Simulation summary

We ran rev-vdW-DF2 on splitting of chemisorbed CNH into adsorbed CN and a hydrogen adatom on Si-terminated Mo₅Si₃(110) (remark: not checked against measurements) and found that its ΔEr (each adsorbed species calculated separately) is -0.41 eV.
We ran DD-r²SCAN on B on Si's site next to C on Si's site in α-quartz SiO2 (P3221) (in its lowest form at each charge) (remark: not checked against measurements) and found that its relaxation volume of the defect with charge 0 is -9.7 Å3.
We ran scalar-relativistic ωB97M-V on an isolated neutral Si–Ba atom pair (lowest potential curve found, separated-atom asymptote set to zero) (remark: not checked against measurements) and found that its interatomic potential at 0.6 Å is 838.5 eV, its interatomic potential at 0.7 Å is 508.5 eV, its interatomic potential at 0.8 Å is 321.8 eV, its interatomic potential at 0.9 Å is 215.8 eV, its interatomic potential at 1 Å is 151.3 eV and its interatomic potential at 1.1 Å is 107.2 eV.
We ran transition-state theory on r²SCAN+rVV10 on the reaction [CH3O3S]* + Mo(CO)6 → [CH3O3S]Mo(CO)5* + CO at a full inhibitor layer of methanesulfonic acid (bound by MeSO3H + OH* → CH3SO3* + H2O; 3.6 per nm²), less one molecule per cell, on OH-terminated amorphous Al₂O₃ (7.2 OH nm⁻²) (cell footprint 1.11 nm², gas pressure set to 10 Pa) (remark: not checked against measurements; one patch of a glass that a learned potential made; the slab has a lower form; with estimated vibrations) and found that its Arrhenius parameter Ea for the rate constant from the adsorbed state at 250 °C is 1.48 eV, its log10 of the attempt frequency for reaction from the adsorbed state in s⁻¹ at 250 °C is 12.9, its log k (base 10, k in s⁻¹) for the surface reaction from the adsorbed state at 250 °C is -1.4, its log10 of the reverse rate constant in s⁻¹ at 250 °C is 8.0 and its log10 of the probability of reaction per gas-surface collision at 250 °C is -11.7.
We ran r²SCAN+rVV10 on the reaction Si-CH3 + NH3 → Si-NH2 + CH4 of one molecule with one Si-CH3 bond in methyl-terminated OSG (SiCOH) with Me/Si ≈ 0.67 (Si₂₇C₁₈O₄₅H₅₄ cell) (transition state of attack on Si bonded to 3 O and 1 C, at one 1.83 Å bond chosen for a low-energy TS, the leaving C linked to 3 H and 1 Si with angles of 110°, 110° and 113° to that bond) (remark: the glass is a bond-switching model) and found that its imaginary vibrational frequency with the remaining glass atoms frozen is 1215 cm^-1, its Si···C separation of the attacked centre and the leaving atom is 2.36 angstrom, its internuclear distance r between the attacked silicon and the nitrogen of the attacking molecule is 1.83 angstrom, its r(N_mol···H_transferred) is 1.19 angstrom and its interatomic distance between the departing C and the migrating H is 1.55 angstrom.
We ran r²SCAN with half a core hole on an O atom (neighbours Ga at 1.90 Å (which has 4 O), Ga at 2.06 Å (5 O), In at 2.17 Å (5 O), In at 2.27 Å (5 O); 3.26 Å from the defect) at an O vacancy (charge +2; the missing O was bonded to 1 In, 1 Ga and 2 Zn; nearest metals Zn at 2.1 Å, Zn at 2.2 Å, Ga at 2.2 Å, In at 2.3 Å and Ga at 2.9 Å) in InGaZnO₄ (amorphous, quench rate = 3 K/ps) (1 eV smearing, energy calibration from the experimental ZnO peak position) (remark: not checked against measurements; a learned potential made the glass) and found that its absolute height of the 1st of 3 peaks in the oxygen K-edge absorption spectrum is 0.92 Mb, its O K-edge absorption cross section at the 2nd of 3 peaks is 1.13 Mb and its O K-edge XANES peak cross-section (peak 3 of 3) is 0.50 Mb.
When the gas-phase dissociative ionization e⁻ + Hf(CF3)(OMe)3 → Hf(CF3)(OMe)2⁺ (rearranged) + OCH3 + 2 e⁻ is calculated with PBE0-D3(BJ)//ωB97X-D3(BJ) (remark: not checked against measurements), the Eth (thermochemical, 0 K) is 10.18 eV.
We ran r²SCAN + Boltzmann transport on Heusler Cu₂ZrAl (remark: this method missed its lab check) and found that its intrinsic (phonon-limited) resistivity ρ at 295 K is 16.9 μΩ-cm, its intrinsic (phonon-limited) resistivity ρ at 373 K is 21.6 μΩ-cm and its intrinsic (phonon-limited) resistivity ρ at 673 K is 39.2 μΩ-cm.
When a C atom (bonded to H, 2 C and Hf, and to Ru of the surface) of intact adsorbed HfCp2Cl2 on clean Ru(0001) (adsorbed at a surface density of 0.99 × 10¹⁴ per cm²) is calculated with r²SCAN+rVV10 (remark: at best metastable, as a reacted form is lower), the bond length d(C-H) is 1.13 angstrom, the d(C–C) is 1.42 angstrom, the bond length d(C-Hf) is 2.58 angstrom, the C–Ru bond length to the surface is 2.47 angstrom and the vertical offset Δz from the highest non-H atom of the pre-adsorption surface is 2.5 angstrom.
When RhCl₃ + NH₃ → RhH(NH₂)Cl₃ (gas phase, oxidative addition) is calculated with r²SCAN-D4//ωB97X-D3(BJ) (remark: the same calculation in ωB97M-V missed its lab check on transition metals' reaction enthalpies; a ground state's spin is unsure; a species has a lower, rearranged form), the enthalpy of reaction at 298 K is -29.9 kJ mol⁻¹.
When P-4m2 Si₃Ge with 7.5×10²⁰ Sn atoms/cm³ occupying 2.08% of the Si positions (ordered alloy, periodic array of neutral dopants, site beside 2 Si and 2 Ge, at the undoped r2SCAN lattice, site symmetry mm2, no spin-orbit coupling) is calculated with TASK on r²SCAN geometries (remark: not checked against measurements; another form is close in energy, and other methods may prefer it), the ΔEV on doping (host-core aligned) is 0.030 eV, the fraction of spectral weight preserved at the valence band edge is 98 %, the Sn contribution to the valence band maximum is 3.3 %, the conduction-band shift ΔEc relative to the undoped crystal, aligned at the host cores is 0.005 eV, the unfolded spectral weight of the conduction band minimum is 98 % and the atom-projected weight of Sn at the conduction band edge EC is 1.7 %.
When the etch step (*Si)2(*SiH)SiF + HF(g) → (*Si)2SiF2 + *SiH2 (HF breaking the Si-Si dimer bond; biaxially strained by -2%) on Si(100)-(2×1), with one H on each dimer atom (1.14 nm² cell) is calculated with transition-state theory on r²SCAN+rVV10 (remark: this method missed its lab check on barriers), the log10 of the reaction rate per free site (s⁻¹) from the gas at 1 Torr and 25 °C is -14.6, the log10 of the reaction rate per free site (s⁻¹) from the gas at 1 Torr and 250 °C is -7.0, the log10 of the reaction rate per free site (s⁻¹) from the gas at 1 Torr and 600 °C is -2.8, the log10 of the rate constant (s⁻¹) from the adsorbed state at 25 °C is -10.8, the log10 of the rate constant (s⁻¹) from the adsorbed state at 250 °C is -0.8 and the log10 of the rate constant (s⁻¹) from the adsorbed state at 600 °C is 4.5.
When CH₂(ads) → CH(ads) + H(ads) on NiSi(010) (Ni/Si termination, b < a < c) is calculated with RPBE//rev-vdW-DF2 (remark: not checked against measurements), the ΔEr (each adsorbed species calculated separately) is 0.30 eV.
We ran ωB97X-D3(BJ) on gaseous InMe2(nPr)⁻ (doublet, anion of: dimethyl(propyl)indium) and found that its zero-point energy is 4.399 eV.
We ran r²SCAN+rVV10 on (Al,Gd):Hf₀.₅Zr₀.₅O₂, tetragonal P42/nmc, 6.25% Al plus 6.25% Gd cation-site substitution with compensating vacancies on 3.12% of O sites (relaxed lattice parameters and positions (zero stress), one Hf₁₄Zr₁₄Al₂Gd₂O₆₂ SQS, no configurational averaging) (remark: the tetragonal cell is distorted, and is tetragonal only on average) and found that its volume per cation site is 33.48 Å3.
When an O atom (bonded to 2 In, 1 Ga and 1 Zn; 2.58 Å from the defect) at an O vacancy (charge 0; the missing O was bonded to 1 In, 1 Ga and 2 Zn; nearest metals Zn at 1.6 Å, In at 1.9 Å, Zn at 2.3 Å, Ga at 2.5 Å and Zn at 3.2 Å) in amorphous indium gallium zinc oxide with an atomic ratio of In:Ga:Zn = 1:1:2 is calculated with DFT-r2SCAN (remark: not checked against measurements; a learned potential made the glass; it may ionize in a larger cell; includes a lasting rearrangement of the glass; with the core hole its sign may differ), the ΔEB(O 1s, initial state) with respect to the pristine-film O average is 0.04 eV and the defect-induced initial-state shift in the O 1s binding energy of the same atom is 0.26 eV.